DFT results

Compound; Case; Method; Remark; Reaction energy from separated reactants to product [eV]
clean Ga-adatom GaN(0001̄)-(2×2) surface; "reaction Zn(C2H5)2(g) → ZnC2H5* + C2H5* (dissociative adsorption; ZnC2H5 goes to the N rest atom and C2H5 to the Ga adatom) at an adatom and the nearest rest atom (bare Ga and bare N), 1.05 nm² simulation cell"; RPBE//r2SCAN+rVV10; not checked against measurements; -2.46